{"compound": "orthorhombic Hf3Nb2B6", "space_group": "Cmmm", "method": "r2SCAN meta-GGA", "imaginary part of the interband dielectric function at 3 eV": 15, "imaginary part of the interband dielectric function at 5 eV": 11}